First-principles data

Q: What does PBEsol on HSE06 geometries give for a manganese-for-zirconium substitution (Mn_Zr) in monoclinic zirconium dioxide (charge 0, spin 3/2, about C1 symmetry, nucleus: Zr with 7 O at 2.04 to 2.26 Å, 3.12 Å from the atom with the most spin)?
A: The spin density integrated over the atom's Voronoi cell is 0.006 electrons.

Q: What does DFT-r2SCAN give for the (101) surface of BaTiO3 (BTO) [P4mm, No. 99] (tetragonal perovskite structure, 17.2 Å slab, relaxed in the 1×1 cell, cut between atomic planes 0.05 Å apart, with O outermost on both sides, on one of the slab's two faces, for the Ti atom 1.23 Å below the outermost atom) (remark: in r2SCAN the structure is unstable, or nearly so, even before it's strained; may depend on the slab's thickness)?
A: The shortest Ti-O interatomic distance, higher of 2 distinct values is 1.733 angstrom.

Task: estimate the HSE06 ΔSCF on r²SCAN+rVV10 geometries result for an O atom (in C4H10BO2; bonded to B and C; one of 2 alike) of the adsorbed product of the step O-H* + B(OEt)3 → O-B(OEt)2* + EtOH on α-cristobalite SiO2(101) surface with 4.9 single silanol groups per nm² (coverage 0.61 × 10¹⁴ cm⁻²) (remark: its lab check passed, but had no case like this; the product may have lower forms).
Answer: O 1s core ionization energy (relative to the vacuum level of the surface with no adsorbate, calibrated using one experimental peak) 538.03 eV and oxygen 1s core-electron binding energy shift (ΔCEBE) from the same level in the substrate 0.08 eV

Task: estimate the r²SCAN+rVV10 result for the etch step Cl2(g) → 2 Cl (each on 1 Si) (Cl2 breaking its Cl-Cl bond) on bare 4H-SiC(11-20) (lateral cell area of 1.07 nm²).
Answer: ZPE correction to E_ads before reaction 0.02 eV

Q: What does DFT-r2SCAN give for interstitial Co in zinc-blende ZnS [F-43m] (remark: a lower state may be missing)?
A: The unpaired-electron count n_unp at a net charge of +2 is 3, the unpaired-electron count n_unp at a net charge of +1 is 2, the unpaired-electron count n_unp at a net charge of 0 is 1, the unpaired-electron count n_unp at a net charge of -1 is 0.0, the on-site magnetic moment of Co in the +2 charge state, integrated over the PAW sphere is 2.33 Bohr magnetons and the on-site magnetic moment of Co in the +1 charge state, integrated over the PAW sphere is 1.86 Bohr magnetons.

Q: What does HSE06 ΔSCF give for an O atom (bonded to 2 Si at 1.60 to 1.62 Å with an angle of 146°; 3.3 Å from the defect's centre; 4.3 Å into the amorphous SiO2 from the other interface) at interstitial H (charge -1; 5.1 Å into the amorphous SiO2 from the interface) in a stack of SiO2/Si(001) under 1.5% biaxial compressive strain (remark: atoms' shifts narrowly missed their lab check; one small model of the interface)?
A: The O 1s chemical shift from the average binding energy in the bulk-like region of the amorphous SiO2 in the absence of the defect is -1.14 eV.

Q: What does CCSD(T)//ωB97X-D3(BJ) give for the BF3⁺ + THF + 2 e⁻ channel of gas-phase electron-impact ionization of BF3(thf) (thf: tetrahydrofuran) (remark: not checked against measurements)?
A: The 0 K thermochemical threshold energy is 16.36 eV.

Task: estimate the ωB97M-V//ωB97X-D3(BJ) result for gaseous Zr(NHMe)(NMe2)2 (name: bis(dimethylamido)(methylamido)zirconium) (remark: not checked against measurements).
Answer: adiabatic electron affinity (AEA) for forming the rearranged anion 0.10 eV

Q: What does DFT-PBEsol give for tetragonal (P42/nmc) HfO2 with Al on 6.25% of the cation sites and V on 6.25% of the cation sites (stress-free, one quasi-random Hf28Al2V2O64 cell) (remark: the same calculation in r2SCAN+rVV10 missed its lab check; the tetragonal cell is distorted, and is tetragonal only on average)?
A: The relative energy (polar Pca2_1 phase = 0) is -14.3 meV per formula unit.

Task: estimate the DFT-HSE06 result for a palladium-for-hafnium substitution (Pd_Hf) in monoclinic hafnia [P21/c, No. 14] (charge -3, spin 1/2, about C1 symmetry, nucleus: O with 2 Hf at 1.95 to 2.02 Å and 1 Pd at 2.15 Å, 2.15 Å from the atom with the most spin).
Answer: smallest-magnitude principal value of the ¹⁷O hyperfine tensor -48.8 MHz, ¹⁷O principal hyperfine coupling constant (middle by magnitude) -49.1 MHz, ¹⁷O HFC principal value Aii (greatest in magnitude) -72.5 MHz and A_iso^core(¹⁷O) 5.51 MHz

Q: What does DFT-HSE06 give for a rhenium-for-gallium substitution (Re_Ga) in α-gallium(III) nitride (charge +1, spin 1/2, about Cs symmetry, nucleus: Ga with 4 N at 1.93 to 1.97 Å, 3.15 Å from the atom with the most spin) (remark: the isotropic part lacks core polarization)?
A: The ⁶⁹Ga A-tensor eigenvalue of least magnitude is -6.30 MHz, the middle principal value of A(⁶⁹Ga) by magnitude is -7.59 MHz and the principal value of A(⁶⁹Ga) with the greatest magnitude is -8.04 MHz.

Task: estimate the DFT-r2SCAN result for an In atom (bonded to 6 O; to 5 O without the defect; 2.77 Å from the defect) at interstitial H (charge -1; as a hydroxyl; nearest metals Ga at 2.6 Å, Ga at 2.7 Å, In at 2.7 Å, In at 2.8 Å and In at 3.2 Å) in amorphous mixed oxide of indium, gallium and zinc in the atomic proportions 3:1:1 (remark: not checked against measurements; a learned potential made the glass; metals trap two of the electrons, and in HSE06 such forms are almost never as stable as charge +1; without the cell's charged background, about 0.2 eV higher per unit of positive charge; with the core hole its sign may differ).
Answer: initial-state In 1s core-level shift (CLS) from the mean In binding energy in the defect-free film -0.10 eV and initial-state In 1s core-level binding energy shift relative to the same atom in the defect-free structure -0.48 eV

Q: What does PBEsol on HSE06 geometries give for a ruthenium-for-tin substitution (Ru_Sn) in rutile stannic oxide [P42/mnm, No. 136] (charge +1, spin 3/2, about D2h symmetry, nucleus: O with 1 Ru at 1.95 Å and 2 Sn at 2.11 to 2.13 Å, 1.95 Å from the atom with the most spin, mean of 4 alike)?
A: The isotropic hyperfine parameter a for ¹⁷O is -2.03 MHz, the anisotropic ¹⁷O hyperfine coupling constant b (A∥ = a + 2b) is -5.36 MHz, the ¹⁷O NQCC is 5.61 MHz and the spin density integrated over the atom's Voronoi cell is 0.157 electrons.

Task: estimate the binary-encounter-Bethe (BEB) theory on Hartree-Fock orbitals with an ωB97M-V threshold result for gaseous SOBr (name: bromooxosulfur) (remark: this method missed its lab check).
Answer: maximum total electron ionization cross section σ_max 7.87 Å²

Q: What does r²SCAN ΔSCF on r²SCAN+rVV10 geometries give for an O atom (bonded to C, and to Pd of the surface; accepting an H bond from O) of intact adsorbed hexafluoroacetylacetone (enol) on bare (111)-oriented palladium surface (coverage 0.95 × 10¹⁴ cm⁻²) (remark: its lab check passed, but had no case like this)?
A: The O 1s core-level binding energy relative to EF (calibrated against one experimental peak) is 530.26 eV.

Q: What does DFT-PBEsol give for the band of the O-H stretch of hydrogen-bonded OH bonded to Ga and In (one mode per cell) at the reacting site before the step O-H* + O-MoO2Cl* → (O)2MoO2* + HCl (earlier: MoO2Cl2 binds at O-H and loses Cl as HCl) on a-InGaZnO4 (6.9 OH/nm²) (lateral cell size 1.2 nm²) (remark: one small patch, and a learned potential made the glass)?
A: The mean internuclear distance r of the bonds taking part in the stretch is 1.003 angstrom.

Q: What does HSE06//r²SCAN+rVV10 give for the reaction O(surface) + 2 HBr(g) → 2 Br(surface) + H2O(g) on hexagonal La2O3(0001), initially bare, with 3.3 O per nm² each replaced by 2 Br (lateral cell area of 1.20 nm²) (remark: not checked against measurements; a rebuilt layer, which a real surface needn't reach)?
A: The mean energy of reaction for building up this coverage from zero is -3.04 eV and the avg. reaction energy, initial coverage 1.7 nm⁻², final coverage as stated is -3.40 eV.

Task: estimate the HSE06 on r²SCAN geometries result for a single interstitial Rh atom in a-Hf2Si2O5N2 (charge state +1, averaged over cells) (remark: not checked against measurements; a learned potential made the glass).
Answer: Em (10 Å, from lowest-energy site) 2.04 eV

Q: What does ωB97M-V with measured sublimation enthalpies and rev-vdW-DF2's formation energy of the solid give for the reaction Cu(hfac)2(g) + 2 Al(CH3CH(CH2)CH3)3(g) → CuAl2(s) + 4/7 Hhfac(g) + 6/7 CF2CCHCCF(g) + 6 CH3C(CH2)CH3(g) + 20/7 CO(g) + 6 HF(g) (Hhfac: hexafluoroacetylacetone (enol), hfac: hexafluoroacetylacetonate) (remark: this method missed its lab check)?
A: The reaction enthalpy at 298 K is 6.65 eV.

Task: estimate the DFT-HSE06 result for a gallium-for-aluminum substitution complexed with a nitrogen vacancy defect (Ga_Al–Vac_N) in wurtzite aluminum nitride [P63mc, No. 186] (charge +2, spin 1/2, about Cs symmetry, nucleus: Ga with 3 N at 1.89 to 1.90 Å, part of the defect and with the most spin).
Answer: CQ(⁶⁹Ga) 73.6 MHz, ηQ 0.07, spin density integrated over the atom's Voronoi cell 0.222 electrons, l = 0 projected spin population in the atom's PAW sphere 0.010 electrons, integrated p spin density inside the atomic PAW sphere 0.059 electrons and d-projected spin magnetization within the atom's PAW sphere 0.009 electrons

Q: What does r²SCAN with half a core hole give for an O atom (neighbours In at 2.08 Å (which has 5 O), In at 2.12 Å (6 O), In at 2.12 Å (6 O)) in amorphous indium zinc oxide with an atomic In:Zn ratio of 1:1 (quenched structure 5, no defects, broadening of 1 eV, energy axis shifted so the ZnO peak matches experiment) (remark: not checked against measurements; a learned potential made the glass)?
A: The σ_peak (O K-edge absorption, 1st of 2 peaks) is 1.29 Mb and the O K-edge XANES peak height (absolute cross section, 2nd of 2 peaks) is 1.06 Mb.

Q: What does r²SCAN with HSE06 band edges + a polaron self-interaction correction give for an Au-for-Dy substitution in C-type Dy2O3 (at the 24d position, 6 × O at ⟨d⟩ = 2.28 Å, dopant-favourable limit of the growth conditions (Δμ_Au = 0 eV, Δμ_Dy = -7.83 eV, zero = pure element)) (remark: the guest's 4f shell is frozen; not checked against measurements)?
A: The formation energy in the +1 charge state with the Fermi level at the valence band maximum is 0.97 eV.

Task: estimate the HSE06 on r²SCAN geometries result for an In atom (bonded to 5 O; 2.54 Å from the defect) at interstitial H (charge -1; as a hydroxyl; nearest metals In at 2.5 Å, In at 2.6 Å, In at 2.7 Å, Ga at 2.8 Å and Ga at 3.1 Å) in amorphous indium gallium oxide with an atomic In:Ga ratio of 2:1 (remark: such values missed their lab check, which had only other elements; a learned potential made the glass; metals trap two of the electrons, and in HSE06 such forms are almost never as stable as charge +1; includes a lasting rearrangement of the glass).
Answer: ¹¹⁵In quadrupolar coupling constant C_Q -272 MHz

Task: estimate the r²SCAN-D4/SMD//B3LYP-D4 result for the reaction of F⁻ and NH4⁺ with GeH2(OH)-GeH3 in water breaking the Ge-Ge bond (cluster model of Ge) (explicit solvation by 3 extra waters, 1 molar etchant in preassociated form, associative channel) (remark: this method missed its lab check).
Answer: Gibbs free energy of the reactant complex relative to the separated reactants at 25 °C 19.7 kJ/mol, G(first intermediate, adduct) − G(separated reactants) at 25 °C 32.9 kJ/mol, ΔG_TS2 (Ge-Ge breaking, T = 25 °C, relative to the free reactants) 117.6 kJ/mol, Gibbs free energy of the second intermediate (bond cleaved, new group on the central atom) relative to the separated reactants at 25 °C 108.3 kJ/mol, relative Gibbs energy of the third transition state (hydrogen transfer, 25 °C, separated reactants = 0) 109.1 kJ/mol and ΔG of the product complex vs. separated reactants (25 °C) 31.5 kJ/mol